| compound | space group | case | theory | result | experimental value |
|---|---|---|---|---|---|
| Bi3InS6 | R3m | - | AMSET without the carriers' screening of phonons (r2SCAN's bands fitted to HSE06's, with spin-orbit coupling) | mobility of electrons at 600 K by AMSET 33 cm²/(V s); peak power factor with electrons at 600 K by AMSET 3.0 μW/(cm K²); Seebeck coefficient with 10¹⁹ electrons per cm³ at 600 K by AMSET -231 μV/K; peak figure of merit with electrons at 600 K for an assumed lattice 0.16; mobility of electrons at 600 K by AMSET along the second-best axis 48 cm²/(V s); rate at which polar phonons scatter electrons in the pure crystal at 600 K 145.4 per ps | - |
| Sc3ZnTl2 | P4/mmm | - | r²SCAN | bulk modulus 75 GPa | - |
| Ra2Mn2Bi2O | P63/mmc | - | r2SCAN+rVV10 | bulk modulus 42 GPa | - |
| spinel CdAl2S4 | - | - | r²SCAN | density 3.58 g/cm³; energy above competing phases 23 meV/atom; cohesive energy 4.01 eV/atom | density 3.65 g/cm³ (spinel, phase made at high pressure) |
| MgZn2BeO4 | Pmn21 | temperature: 300 | r²SCAN | lattice thermal conductivity in its best direction at 300 K by the Boltzmann equation in r2SCAN 23.45 W/(m K); mean lattice thermal conductivity with one isotope of each element at 300 K by the Boltzmann equation in r2SCAN 22.71 W/(m K); share of the heat-carrying phonons' scattering that is by four-phonon collisions at 300 K by the Boltzmann equation in r2SCAN 5.0 %; free path beyond which half of the heat is carried at 300 K by the Boltzmann equation in r2SCAN 134.2 nm; lattice thermal conductivity along a at 300 K by the Boltzmann equation in r2SCAN 23.45 W/(m K); lattice thermal conductivity along b at 300 K by the Boltzmann equation in r2SCAN 18.95 W/(m K) | - |
| TaMo3 | Fm-3m | - | r²SCAN | root-mean-square Fermi velocity 7.80 10⁵ m/s; plasma frequency along a 7.25 eV; plasma frequency along b 7.25 eV; plasma frequency along c 7.25 eV | - |
| Ca3Ir4Si4 | I-43m | - | r2SCAN, intrinsic part, bands filled at 300 K | spin Hall conductivity in r2SCAN with the spin along its own flow 0 ħ/e S/cm; spin Hall conductivity in r2SCAN 751 ħ/e S/cm | - |
| InVO4 | Cmcm | - | HSE | lattice thermal conductivity along a at 300 K by the Boltzmann equation in HSE06 14.01 W/(m K); lattice thermal conductivity along b at 300 K by the Boltzmann equation in HSE06 9.65 W/(m K); lattice thermal conductivity along c at 300 K by the Boltzmann equation in HSE06 10.35 W/(m K); free path beyond which half of the heat is carried at 300 K by the Boltzmann equation in HSE06 76.4 nm; mean lattice thermal conductivity with one isotope of each element at 300 K by the Boltzmann equation in HSE06 11.35 W/(m K); share of the heat-carrying phonons' scattering that is by four-phonon collisions at 300 K by the Boltzmann equation in HSE06 5.9 % | - |
| Ba3Si2As4 | C2/c | - | r²SCAN | lattice thermal conductivity in its best direction at 300 K by the Boltzmann equation in r2SCAN 1.41 W/(m K) | - |
| Mn2Ni5Ge | Pbam | - | phonons alone in PBEsol, with the spins held in order, at 300 K | phonon-limited mean free path of electrons at 300 K 20.5 nm; phonon-limited resistivity at 300 K 11.09 μΩ cm | - |
| NaBa4Al2B8O18Br3 | P42nm | - | r2SCAN0 | static permittivity 7 | - |
| RbCOF3 | P21/c | - | HSE06+D3 | energy of formation -2.1 eV/atom | - |